First-principles data

γ-InSe, Ru interstitial (Ru_{i})
functional: r2SCAN+rVV10
nearest-neighbour Ru–In distance, charge state +1: 2.75 Å